{"formula": "Br₂ClCs₃", "sg": "P-3m1, no. 164", "xc": "PET-OMAD-S (machine-learned potential)", "G_Hill [GPa]": 9.08, "isotropic Young's modulus in the Voigt–Reuss–Hill (VRH) scheme [GPa]": 22.93, "max. Γ phonon freq. (computed cell) [cm^-1]": 88.17, "mixing energy relative to CsCl and CsBr in the Pm-3m structure [meV/atom]": 5.542, "isotropic Poisson ratio (VRH)": 0.263, "longitudinal acoustic velocity (polycrystalline average) [km/s]": 2.508}
{"formula": "MgAg2Zn", "sg": "Fm-3m", "xc": "PET-OMAD-S (machine-learned potential)", "G_Hill [GPa]": 24.98, "isotropic Young's modulus in the Voigt–Reuss–Hill (VRH) scheme [GPa]": 68.31, "elastic modulus C11 [GPa]": 94.32, "elastic modulus C12 [GPa]": 81.58, "elastic modulus C44 [GPa]": 56.32, "isotropic Poisson ratio (VRH)": 0.367}